First-principles data

We ran RPBE on a $\mathrm{P_{O}}$ center (3-fold site) in MgTiO$_3$ [C2/m] (1 in 18) and found that its total spin magnetic moment of the cell is 1 μB and its largest local magnetic moment (spin contribution) is 0.243 μB.